DFT results

* AuIn15O24 in C2, #5: hybrid DFT (HSE06) E_f -1.51 eV atom⁻¹
* Bi4W2TeO15 in C2/c, #15: r2SCAN+U E_f -1.71 eV atom⁻¹